First-principles data

Q: What does rev-vdW-DF2 give for CuAl2 (space group Cmmm)?
A: The DOS within ~0.2 eV of EF is 0.348 states/eV per atom.

Task: estimate the vdW-DF result for ZrSi3C4 (space group Pmm2) (at the lattice parameters of GeSi3C4).
Answer: DOS within ~0.2 eV of EF 0.158 states/eV per atom

Q: What does DFT-PBE give for dicobalt silicide (space group P6_3/mmc) (at 10 GPa)?
A: The DOS within ~0.2 eV of EF is 0.867 states/eV per atom.

Q: What does DFT-r2SCAN give for FeCoPt2 intermetallic (space group Fm-3m) (remark: not the ground state)?
A: The DOS within ~0.2 eV of EF is 0.669 states/eV per atom, the average Fermi velocity is 4.292 10⁵ m/s, the near-EF spin polarization is -63.19 % and the highest spin moment of any atom is 3.284 μ_B.

Q: What does PBE+D3(BJ) give for the aluminum vanadium telluride AlVTe4 (space group P-6m2)?
A: The DOS within ~0.2 eV of EF is 0.543 states/eV per atom, the near-EF spin polarization is -29.15 % and the highest spin moment of any atom is 0.890 μ_B.

Task: estimate the WC result for yttrium disilicide (space group P6/mmm).
Answer: DOS within ~0.2 eV of EF 0.601 states/eV per atom and average Fermi velocity 6.778 10⁵ m/s

Q: What does r2SCAN+rVV10 give for the niobium titanium silicide NbTiSi4 (space group F222) (at 2.5 GPa)?
A: The DOS within ~0.2 eV of EF is 0.241 states/eV per atom.

Q: What does DFT-r2SCAN give for IrNiGeSi (space group P21/m)?
A: The DOS within ~0.2 eV of EF is 0.259 states/eV per atom.